Fm-3m BaF2(111)/Fm-3m Ni(111) by r²SCAN+rVV10 (remark: this method missed its lab check) => out-of-plane static dielectric constant of the film 7.39
H_i at the NiSi2(111)/Si(111) interface, type B, areal density 1.95 × 10¹⁴ cm⁻² by r²SCAN (remark: another sort of site lies lower; an idealized interface; this method failed its lab check) => relative energy of an interstitial in bulk silicon (main interface site as zero) 1.26 eV, energy of an interstitial at the interface relative to the main interface site 0.00 eV, energy change on moving from the main interface site to an interstitial site in the interior of NiSi2 1.39 eV, relative energy (Si site in bulk-like NiSi2 vs. main interface site) 0.59 eV
F-43m CdSe(110) on Fm-3m K2O(110) by r²SCAN+rVV10 => ideal work of separation (W_sep) 1.13 J m-2, closest atomic contact across the interface 2.16 Å, interfacial dipole 3.25 eV
P4_2/mnm MgF2(100)/P-6m2 WN(10-10), which rearranged by r²SCAN+rVV10 (remark: this method missed its lab check) => out-of-plane static dielectric constant of the film 5.37
I4_1/amd YSi2(001)/Pm-3m NbIr3(100) by r²SCAN+rVV10 => ideal work of separation (W_sep) 6.48 J m-2, closest atomic contact across the interface 2.35 Å, ΔΦ (YSi2 relative to NbIr3) -0.55 eV
Immm Ti3B4(001) on P63/mmc Tl(10-11) by r²SCAN+rVV10 => ideal work of separation (W_sep) 1.84 J m-2, closest atomic contact across the interface 2.86 Å, ΔΦ (Ti3B4 relative to Tl) 0.29 eV
junction between SrTiO3 and Sr0.5Pb0.5Hf0.75Ti0.25O3 (substrate: KTaO3(001)) by a dielectric-dependent hybrid+SOC (remark: this method failed a lab check: barrier for electrons) => barrier height for electrons going from SrTiO3 to Sr0.5Pb0.5Hf0.75Ti0.25O3 0.868 eV
GaN(000-1)/ScGa interface by r²SCAN => interface energy -0.62 J m-2
P-62m TaN(10-10) on R-3c Fe2O3(0001) by r²SCAN+rVV10 (remark: this method failed a lab check: work of separation) => ideal work of separation (W_sep) 4.09 J m-2
4H-SiC(000-1)/ScPd3 interface by r²SCAN with HSE06 band edges (remark: this method failed its lab check) => Schottky barrier height for electrons 1.72 eV, Schottky barrier height for holes 1.41 eV
Ia-3 Pr2O3(110) grown on Pn-3m SiC2N4(110) by r²SCAN+rVV10 with HSE06 band edges (remark: 4f levels left out) => barrier height for holes going from Pr2O3 to SiC2N4 1.03 eV, barrier height for electrons going from SiC2N4 to Pr2O3 0.52 eV
amorphous B0.6Al0.4O1.5 on GaN by r²SCAN (remark: a learned potential made the glass) => insulator mass density ρ 2.106 g/cm^3, ε_inf (insulator) 2.210
CdS(0001)/W interface by r²SCAN => interface energy 1.35 J m-2
R-3 MgPSe3(0001)/F-43m ScPdSb(110) by r²SCAN+rVV10 => ideal work of separation (W_sep) 0.64 J m-2, closest atomic contact across the interface 2.56 Å, interfacial dipole 0.67 eV
P-62m Pd2Ge(10-10) contact to P-4m2 AlInP2(100) [zincblende (110)] by r²SCAN+rVV10 with HSE06 band edges (remark: this method failed a lab check: a barrier's change between two metals on one substrate) => Schottky barrier height for electrons 1.14 eV, Schottky barrier height for holes 1.05 eV
P4_132 Nb3Al2C(100) contact to I-42d CuAlTe2(110) by r²SCAN+rVV10 with HSE06 band edges (remark: this method failed a lab check: a barrier's change between two metals on one substrate) => Schottky barrier height for electrons 1.34 eV, Schottky barrier height for holes 0.77 eV